{"formula": "In3Ga2AlP6", "sg": "Pmm2", "xc": "DFT (r2SCAN)", "crystallographic density Dx [g/cm^3]": 4.205, "mean nearest-neighbor separation [Å]": 2.436, "lattice parameter a [Å]": 4.009, "unit-cell parameter b [Å]": 4.009, "unit cell dimension c [Å]": 17.12, "average nearest-neighbor distance at the 4-coordinate P site [Å]": 2.462}
{"formula": "YZrSnC", "sg": "P-3m1", "xc": "DFT (r2SCAN)", "crystallographic density Dx [g/cm^3]": 6.424, "mean nearest-neighbor separation [Å]": 2.576, "lattice parameter a [Å]": 3.497, "unit cell dimension c [Å]": 15.17, "average nearest-neighbor distance at the 3-coordinate Y site [Å]": 2.432}
{"formula": "Zn3Se2Te", "sg": "#44", "xc": "DFT (r2SCAN)", "crystallographic density Dx [g/cm^3]": 5.423, "mean nearest-neighbor separation [Å]": 2.483, "lattice parameter a [Å]": 4.120, "unit-cell parameter b [Å]": 12.34, "unit cell dimension c [Å]": 5.801, "average nearest-neighbor distance at the 4-coordinate Zn site [Å]": 2.520}
{"formula": "AlIr", "sg": "#6", "measured": "AlIr (Pm-3m): density = 13.709 g/cm³ (X-ray)", "xc": "DFT (r2SCAN)", "crystallographic density Dx [g/cm^3]": 12.79, "mean nearest-neighbor separation [Å]": 2.516, "lattice parameter a [Å]": 6.590, "unit-cell parameter b [Å]": 2.857, "unit cell dimension c [Å]": 6.826, "β angle of the conventional unit cell [°]": 117.7}